K₃BP₂ (C2/c, #15) was studied in HSE06, where its net magnetic moment equals 0.00 μB per atom.
Within r²SCAN, PtOsTb₆ (I222, #23) (remark: 4f moments left out) is found to have a net magnetic moment of 0.00 μB per atom.
Within r2SCAN+U+rVV10, Ra2CrWO6 (P-6m2) is found to have a net magnetic moment of 0.00 μB per atom.
Within r²SCAN, AgTlF₃ (I4/mcm, #140) is found to have a net magnetic moment of 0.00 μB per atom.
Within r²SCAN, EuPt5 (P6/mmm) is found to have a net magnetic moment of 0.00 μB per atom.
Zn₂Ir₅MgB₂ (Cmmm, #65) was studied in r²SCAN, where its net magnetic moment equals 0.00 μB per atom.
Within LDA, BiZnK (P6̄m2, #187) is found to have a net magnetic moment of 0.00 μB per atom.
Within r²SCAN, Rh3TlPb2 (P6/mmm) is found to have a net magnetic moment of 0.00 μB per atom.
Within GGA-PBE, Al₂TcCe (Cmcm, #63) is found to have a net magnetic moment of 0.00 μB per atom.
Within r²SCAN, GaZr₅Sb₃ (P6₃/mcm, #193) is found to have a net magnetic moment of 0.00 μB per atom.
BeTbSi₂ (Cmcm, #63) was studied in GGA-PBE (remark: 4f moments left out), where its net magnetic moment equals 0.00 μB per atom.
Within r2SCAN+U, MgMn19O20 (Pm) is found to have a net magnetic moment of 0.12 μB per atom.
Within r2SCAN+rVV10, TaCuO₂I₂ (Cmcm, #63) is found to have a net magnetic moment of 0.00 μB per atom.
Li₂RbSb (Fm3̄m, #225) was studied in r2SCAN+rVV10, where its net magnetic moment equals 0.00 μB per atom.
Mn₄CaO₈ (Cm, #8) was studied in r²SCAN (remark: the magnetic order is undecided), where its net magnetic moment equals 0.31 μB per atom.
Fe₄HfY (F4̄3m, #216) was studied in GGA-PBE, where its net magnetic moment equals 1.06 μB per atom.
CsLuW2O8 (P-3m1) was studied in HSE06, where its net magnetic moment equals 0.00 μB per atom.
Within r²SCAN, InTlF₄ (P4/mmm, #123) is found to have a net magnetic moment of 0.00 μB per atom.
Within r²SCAN, OsGd₂B₆ (Pbam, #55) is found to have a net magnetic moment of 1.56 μB per atom.
Within r2SCAN+U+rVV10, VTiBr₄F₂ (P2/c, #13) (remark: the magnetic order is undecided) is found to have a net magnetic moment of 0.38 μB per atom.
NaRbO₂ (Pnma, #62) was studied in r²SCAN, where its net magnetic moment equals 0.00 μB per atom.
PaTh₂O₆ (Immm, #71) was studied in r²SCAN, where its net magnetic moment equals 0.00 μB per atom.
Ni8Sn (I4/mmm) was studied in r²SCAN, where its net magnetic moment equals 0.47 μB per atom.
Within GGA-PBE, CsIrTe2 (R-3m) is found to have a net magnetic moment of 0.00 μB per atom.